[HSE06 hybrid DFT] Al3Ga2P2Sb3 (space group R3m, no. 160), point defect v_P[0] (site 2 of 2), 40 atoms/cell (remark: doubtful): net spin magnetization integrated over the cell = 0.500 Bohr magnetons, max. atomic spin moment ms = 0.070 Bohr magnetons
[sX-LDA] In4As3Sb (space group P-4m2), Sn substituting for As (site 2 of 2), 1 in 12 (remark: doubtful): net spin magnetization integrated over the cell = 3 Bohr magnetons